DFT results

| Compound | Space group | System | Theory | Remark | Result |
|---|---|---|---|---|---|
| Sc2InN (scandium indium nitride) | R-3m | - | AM05 | - | density of states within about 0.2 eV of the Fermi level 0.528 states/eV per atom; mean Fermi velocity 4.429 10⁵ m/s |
| Sc2Ti2BiSb | I4mm | - | HSE06 | - | density of states within about 0.2 eV of the Fermi level 0.676 states/eV per atom |
| LiScPdGe (lithium scandium palladium germanide) | P-43m | biaxially strained by -1.5% in the (111) plane | HSE06 | - | calculated band gap 0.00 eV |
| ordered In0.25Al0.75P0.75As0.25 | P3m1 | - | r²SCAN | - | bulk modulus 81 GPa |
| WGaF6 (tungsten gallium fluoride) | F-43m | - | PBEsol+SOC | - | volume 18.1 Å³ per atom |
| intermetallic La2LiAuIn4 | Amm2 | - | r²SCAN | - | density of states within about 0.2 eV of the Fermi level 0.490 states/eV per atom |
| Y4Hf2As5P | Cm | +2.4% uniaxial strain along [010] | BEEF-vdW | - | density of states within about 0.4 eV of the Fermi level 0.295 states/eV per atom |
| TiMnIrGe (titanium manganese iridium germanide) | F-43m | - | vdW-DF3-opt1 | without LO-TO splitting | highest zone-center phonon 248 cm⁻¹ |